Simulation summary

compound	method	E$_{v}$(BaMg$_{2}$Bi$_{2}$) - E$_{v}$(InGaAs$_{2}$) [eV]	E$_{c}$(BaMg$_{2}$Bi$_{2}$) - E$_{c}$(InGaAs$_{2}$) [eV]
P-3m1 BaMg$_{2}$Bi$_{2}$(0001)/P-4m2 InGaAs$_{2}$(100) [zincblende (110)]	r²SCAN+rVV10 with HSE06 band edges	0.658	0.669